Calculated properties

## Mg5PdAg4 in P4/mmm, (101) surface, 12.7 Å film
DFT-HSE06 results
E_vac − E_F: 3.7 eV